Calculations on Au on the In site in zincblende InP (total magnetization (μB): 3 for q = +1, 2 for q = 0) with r²SCAN + one-dimensional multiphonon theory with HSE06 coupling (remark: the spin is unsure; a lower electronic state was found; one charge would lose its carrier to a band; such values missed their lab check badly, and real capture can be far faster) yield a direct multiphonon capture cross-section at 300 K (hole capture at charge 0) of 1.4e-15 cm².

Calculations on Y2Au2Sn (P42/mnm) (r2SCAN structure) with LAK + Boltzmann transport with a constant mean free path (remark: not checked against measurements) yield a transverse orbital magnetoresistance Δρ/ρ (averaged over three axes, with field times mean free path at 100 T nm) of 4.0 %, a transverse orbital magnetoresistance Δρ/ρ (averaged over three axes, with field times mean free path at 1000 T nm) of 72 %, a longitudinal orbital magnetoresistance Δρ/ρ (averaged over three axes, with field times mean free path at 100 T nm) of 1.4 % and a longitudinal orbital magnetoresistance Δρ/ρ (averaged over three axes, with field times mean free path at 1000 T nm) of 15 %.

With DFT-r2SCAN, we obtain for ScOs₃B₄ (scandium osmium boride) (Cmcm, #63) (r2SCAN-relaxed structure, a < c < b) a ballistic conductance per area (across the (001) plane) of 0.340 ×10¹⁵ S/m², a ballistic conductance per area (across the (100) plane) of 0.311 ×10¹⁵ S/m², a ballistic conductance per area (across the (010) plane) of 0.0690 ×10¹⁵ S/m², a ballistic conductance per area (across the (110) plane) of 0.302 ×10¹⁵ S/m², a ballistic conductance per area (across the (101) plane) of 0.317 ×10¹⁵ S/m² and a ballistic conductance per area (across the (011) plane) of 0.268 ×10¹⁵ S/m².

Calculations on a T-phase (P42/nmc) ZrO₂ (001) film with 8 layers of metal ions and vacuum on both sides (pristine surface, indexed using lattice parameters 3.6, 3.6 and 5.2 Å) with HSE06 on r²SCAN+rVV10 geometries (remark: not checked against measurements; the k-mesh can miss a band edge) yield an electron affinity (from the bulk band edge, mean of both faces) of 3.18 eV.

Calculations on [Zr(OH)₂(H₂O)₆]²⁺ + C₂H₄O₂ ⇌ [Zr(C₂H₃O₂)(OH)(H₂O)₆]²⁺ + H₂O in water (ligand, in any protonation state: acetate) with ωB97M-V/SMD//B3LYP-D4 with 12 explicit outer waters plus a DLPNO-CCSD(T) correction found without them (remark: not checked against measurements, and ωB97M-V/SMD's mean absolute error on binding constants is 1.8 log units) yield a log10 of the equilibrium constant at 25 °C of 0.6.

With DFT-HSE06, we obtain for H on the N site in GaAl₇N₈ (gallium aluminum nitride) (Cm, #8) (ordered alloy, site 4b, coordination 3 Al + 1 Ga, mean host bond length 1.90 Å) a distance from the H atom to its nearest neighbour, Ga (charge +2) of 2.04 Å, a displacement of the H atom from the lattice site (charge +2) of 0.11 Å, a distance from the H atom to its nearest neighbour, Al (charge 0) of 1.67 Å, a displacement of the H atom from the lattice site (charge 0) of 1.13 Å, a distance from the H atom to its nearest neighbour, Al (charge -1) of 1.72 Å and a displacement of the H atom from the lattice site (charge -1) of 1.19 Å.

Calculations on a F interstitial in Ni₂Si (nickel silicide) (Pnma, #62) with r²SCAN + defect scattering theory (remark: not checked against measurements) yield a residual resistivity in the dilute limit (averaged over directions) of 23.7 μΩ cm per at.%, a residual resistivity in the dilute limit (along a) of 22.5 μΩ cm per at.%, a residual resistivity in the dilute limit (along b) of 21.7 μΩ cm per at.% and a residual resistivity in the dilute limit (along c) of 26.9 μΩ cm per at.%.

Calculations on one Ir atom on a free-standing 1H-MoS₂ sheet with a MoS3 vacancy complex cut from the top side, three S neighbours of the missing Mo being absent with r²SCAN+rVV10 (remark: this method missed its lab check) yield a binding energy (at its deepest site, against the free atom, positive if bound) of 8.09 eV, an energy relative to bulk Ir (at its deepest site) of -0.51 eV and an energy relative to an adatom on the pristine sheet (at its deepest site) of -4.89 eV.

Calculations on the reaction TiCpCl* → Ti(Cp)* + Cl* on N/Ti-terminated TiN(100) with r²SCAN+rVV10//rev-vdW-DF2 (remark: the same calculation in rev-vdW-DF2 missed its lab check) yield an activation barrier from the adsorbed reactant of 1.41 eV.

With rev-vdW-DF2//r²SCAN+rVV10, we obtain for the etch step *NbOCl2 + *Cl → NbOCl3(g) (the Nb is an adatom, and takes Cl from the terrace) on Nb(110) with 4.9 Cl/nm² on the terrace (periodic surface cell, 1.23 nm² in area) (remark: not checked against measurements) a reverse barrier (from the adsorbed products) of 0.30 eV and an overall barrier (largest rise from any state to a later one, desorption included) of 4.48 eV.

Calculations on a two-atom system of uncharged Nb and Te in free space (zero of energy at infinitely separated atoms, lowest electronic state obtained) with scalar-relativistic PBE0 (remark: not checked against measurements) yield an interaction energy (2.4 Å apart) of -3.678 eV.

Calculations on an O atom (bonded to 2 In and 1 Ga; 2.89 Å from the defect) at an O vacancy holding one H (charge +1; as H on metal; the missing O was bonded to 2 In and 1 Ga; nearest metals Ga at 1.7 Å, In at 2.1 Å, In at 2.8 Å, Ga at 3.1 Å and Ga at 3.2 Å) in a-InGaO (In:Ga = 1:1) with HSE06 on r²SCAN geometries (remark: such values missed their lab check; a learned potential made the glass) yield a quadrupole coupling C_Q of ¹⁷O of 5.65 MHz.

Calculations on a Ga-site vacancy in InGaZnO₄ (indium gallium zinc oxide) (P2/m, #10) (Ga and Zn ordered in rows, charge 0, spin 1/2, about C1 symmetry, nucleus: O with 1 O at 1.32 Å and 1 In at 2.34 Å, part of the defect and with the most spin) with r²SCAN on HSE06 geometries (remark: the state is in doubt) yield a quadrupole coupling eQVzz/h of ¹⁷O of 16.9 MHz and a net spin on the atom (in its Voronoi cell) of 0.492 electrons.

With r²SCAN+rVV10//rev-vdW-DF2, we obtain for the reaction Al(CH3)(Cp)* → Al(Cp)* + CH3* on Al/Co-terminated CoAl(110) (remark: the same calculation in rev-vdW-DF2 missed its lab check; the slab's lower magnetic state isn't used) an activation barrier from the adsorbed reactant of 1.09 eV.

Calculations on the reaction Mo(N(CH3)2)4(g) + 2 chd(g) → Mo(s) + 2 cyclo[CH2CH2CH2CH2CHCH](g) + 4 CH3NCH2(g) (chd: 1,3-cyclohexadiene) with optB88-vdW//rev-vdW-DF2 (remark: this method missed its lab check, putting depositions too far uphill) yield an electronic reaction energy of 0.78 eV, a reaction free energy with each gas at 1 bar (200 °C) of -1.61 eV, a reaction free energy with each gas at 1 bar (300 °C) of -2.06 eV and a reaction free energy with each gas at 1 bar (400 °C) of -2.51 eV.

With r²SCAN-D4//ωB97X-D3(BJ), we obtain for the gas-phase ion-pair dissociation e⁻ + TeOCl → TeCl⁺ + O⁻ + e⁻ (remark: not checked against measurements) a thermochemical threshold energy at 0 K of 11.15 eV.

With DFT-r2SCAN, we obtain for interstitial H in IrSi (Pnma) (most stable site without zero-point energy, H next to 2 Ir and 2 Si) a shortest H-Ir distance of 1.77 Å, a shortest H-Si distance of 1.82 Å and a distance of H from the nearest ideal Ir site of 1.63 Å.

Calculations on the gas-phase dissociative ionization e⁻ + Ta(NtBu)(NH2)3 → Ta(NH2)3 + NtBu⁺ (rearranged) + 2 e⁻ with PBE0-D3(BJ)//ωB97X-D3(BJ) (remark: not checked against measurements) yield a thermochemical threshold energy at 0 K of 12.03 eV.

With HSE06-D3(BJ)//r²SCAN+rVV10, we obtain for the reaction LaBr2* + F* → La vacancy + LaFBr2(g) at a top La atom (originally bonded to 9 F) on LaF3(0001) (1.33 nm² cell) (remark: not checked against measurements) a desorption energy of the etch product of 6.48 eV.

Calculations on Ni on the Ga site in monoclinic Ga₂O₃ (global-minimum configuration found for each charge state) with DFT-HSE06 (remark: not checked against measurements) yield a relaxation volume (charge 0) of -2.5 Å³.

With DD-PBE0 + transition-state theory with r²SCAN prefactors, we obtain for two H sitting in one O vacancy of amorphous In-Zn oxide having In:Zn = 5:1 (mean across sites) (remark: a learned potential made the glass; not checked against measurements; a larger cell would probably lower r2SCAN's barrier at some sites) a log10 of the lowest-barrier hop's rate per second (charge 0, from two H on metals to one H on metal and a hydroxyl, at 100 °C) of 0.0, a log10 of the lowest-barrier hop's rate per second (charge 0, from two H on metals to one H on metal and a hydroxyl, at 250 °C) of 3.8 and a log10 of the lowest-barrier hop's rate per second (charge 0, from two H on metals to one H on metal and a hydroxyl, at 400 °C) of 5.9.

Calculations on the exchange of a host Cu atom with a neighboring Cu vacancy in Cu-Al compound CuAl₂ (I4/mcm, #140) (4.24 Å hop along (-0.5, -0.5, 0) in fractional coordinates) with PBEsol + a wind-force scattering model (remark: the same calculation in r2SCAN missed its lab check; the jump passes through an intermediate minimum) yield an electron-wind coefficient K, the wind's effective charge times the resistivity (negative if pushed along the electron flow) (current along the jump) of -107 μΩ cm.

Calculations on the elementary step NbF₅* + SiCl₃* → NbF₄* + SiCl₃F* on Si-terminated NbSi₂(101̄2) with rev-vdW-DF2 (remark: this method missed its lab check; further bonds break past the saddle) yield an activation barrier from the separately adsorbed reactants of 0.60 eV.

Calculations on a two-atom system of uncharged He and Xe in free space (zero of energy at infinitely separated atoms, lowest electronic state obtained) with scalar-relativistic PBE0 (remark: the same calculation in r2SCAN missed its lab check on noble gases' repulsion below 80 eV) yield an interaction energy (0.8 Å apart) of 69.85 eV, an interaction energy (0.9 Å apart) of 46.97 eV, an interaction energy (1 Å apart) of 32.93 eV, an interaction energy (1.1 Å apart) of 23.93 eV, an interaction energy (1.2 Å apart) of 17.76 eV and an interaction energy (1.3 Å apart) of 13.30 eV.